First-principles data

Calculations on Cd3MgTe4 (P-4m2, no. 115) (in the unit cell of MgZn3Te4) with PBEsol yield a lowest optical phonon at the zone centre (negative if imaginary) of -29.57 cm⁻¹.